DFT results

rev-vdW-DF2 predicts that MnRh3Ga2 in P-3m1 (spins up-down-up-down) has a largest spin moment on one atom of 3.578 μB.
r2SCAN predicts that Co1 Ge1 Ir1 Sc1 in F-43m (15 GPa) has a density of states within about 0.2 eV of the Fermi level of 0.269 states/eV per atom, a mean Fermi velocity of 5.341 10⁵ m/s, a spin polarisation near the Fermi level of 88.73 % and a largest spin moment on one atom of 1.202 μB.
HSE06+D3 gives Cl1 H3 Pb1 in Cmc2_1 (1 GPa) a calculated band gap of 4.70 eV.
PBEsol predicts that Au1 O2 Rb5 Se1 in P4/mmm has a bulk modulus of 24 GPa.
r2SCAN predicts that Al1 La2 Pd1 in P4/mmm (remark: doubtful: it relaxed to a cell whose proportions differ from the given one's by over 8%) has a density of states within about 0.2 eV of the Fermi level of 0.752 states/eV per atom and a mean Fermi velocity of 4.283 10⁵ m/s.
HSE06 predicts that Cu2 Sn1 Zr1 in P6_3/mmc (remark: doubtful: it includes the strain energy of another functional's geometry) has an energy of formation of -0.33 eV per atom.
PBEsol+D3 predicts that C1 Se2 in P4_2/mnm (remark: doubtful: it relaxed to a cell whose proportions differ from the given one's by over 8%) has a hole mass (harmonic mean over directions) of 1.002 m_e.
LAK gives C2 N2 O2 Sn1 in P-1 a calculated smallest direct gap of 4.055 eV.